Computed values

Formula	Symmetry	Functional	Remark	Result
TaNbN2	Pmm2	MACE-MPA-0 (machine-learned potential)	-	G_Hill 174.5 GPa; Hill Young's modulus EH 458.5 GPa; VRH Poisson's ratio 0.314; longitudinal sound speed in the polycrystalline material 7.478 km/s; polycrystalline transverse sound velocity 3.897 km/s; Debye temperature ΘD from the average sound velocity 585.4 K
HgBeS2	P3m1	LDA	doubtful	G_Hill 26.09 GPa; Hill Young's modulus EH 70.75 GPa; elastic constant C11 98.62 GPa; elastic constant C12 55.93 GPa; elastic constant C13 65.55 GPa; elastic constant C33 216.7 GPa